When a neutral F interstitial in SnSiGe2 (R3m) (32-atom cell) is calculated with DFT (PBEsol), the displacement d_max of the most displaced host atom is 0.040 Å.

We ran DFT (PBE) on a neutral Al interstitial in Al5BP6 (Cm) (36-atom cell) and found that its displacement d_max of the most displaced host atom is 1.919 Å.

We ran DFT (r2SCAN) on neutral interstitial copper in GaAl2PAs2 (Cm, No. 8) (supercell size: 36 atoms) and found that its displacement d_max of the most displaced host atom is 0.093 Å.

When neutral interstitial hydrogen in NiPtF6 (R-3, No. 148) (supercell size: 32 atoms) is calculated with DFT (LDA), the displacement d_max of the most displaced host atom is 0.256 Å.

When a neutral native nitrogen interstitial in AlN (aluminum nitride) (supercell size: 48 atoms) is calculated with DFT (r2SCAN), the displacement d_max of the most displaced host atom is 0.606 Å.

When neutral interstitial nitrogen in Pt (platinum) (supercell size: 27 atoms) is calculated with DFT (PBEsol), the displacement d_max of the most displaced host atom is 0.182 Å.

When a neutral H interstitial in MgZnO2 (R-3m) (28-atom cell) is calculated with DFT (PBEsol), the displacement d_max of the most displaced host atom is 0.226 Å.

When neutral interstitial boron in NiAs-type PtSb (P63/mmc, No. 194) (supercell size: 32 atoms) is calculated with DFT (PBE), the displacement d_max of the most displaced host atom is 1.146 Å.

We ran DFT (PBEsol) on a neutral O vacancy in ZrGeO4 (I41/a) (24-atom cell) and found that its displacement d_max of the most displaced host atom is 0.323 Å.

When a neutral O interstitial in Hg2GeO4 (Fddd) (28-atom cell) is calculated with PBE+D3(BJ), the displacement d_max of the most displaced host atom is 0.591 Å.

We ran DFT (PBEsol) on a neutral native oxygen interstitial in tetragonal perovskite barium titanium oxide (supercell size: 30 atoms) and found that its displacement d_max of the most displaced host atom is 0.744 Å.

We ran DFT (PBEsol) on a neutral native silicon interstitial in ordered Ge0.0625Si0.9375 (P3m1, No. 156) (supercell size: 48 atoms) and found that its displacement d_max of the most displaced host atom is 0.165 Å.